Calculated properties

When rhombohedral RbK2Cu3P2 (R-3m, rhombohedral) (uniaxial strain ε = +1.5% along [11-20]) is calculated with r²SCAN+rVV10, the mean atomic volume is 23.2 Å³ per atom.
When tetragonal CaMgSb (I4/mmm, tetragonal) (uniaxial strain ε = -1% along [001]) is calculated with DFT-PBEsol, the mean atomic volume is 25.9 Å³ per atom.
We ran DFT-PBEsol on rhombohedral SrCaNI (R-3m, rhombohedral) and found that its mean atomic volume is 24.1 Å³ per atom.
We ran PET-OMat-S (machine-learned potential) on rhombohedral PdCoNi2Si8 (R-3m, rhombohedral) (P = 6 GPa) and found that its mean atomic volume is 13.3 Å³ per atom.
When triclinic In2GaBNP3 (P1, triclinic) (ε_biax = +2% in the (010) plane) is calculated with DFT-HSE06, the mean atomic volume is 17.9 Å³ per atom.
We ran DFT-r2SCAN on monoclinic PbGe3SSe3 (Cm, monoclinic) and found that its mean atomic volume is 24.8 Å³ per atom.
When trigonal Ga8N3Sb5 (P3m1, trigonal) is calculated with DFT-PBEsol, the mean atomic volume is 21.6 Å³ per atom.
When tetragonal AgPtCuAl5 (P4mm, tetragonal) (uniaxial strain ε = +1.5% along [001]) is calculated with DFT-PBEsol, the mean atomic volume is 15.1 Å³ per atom.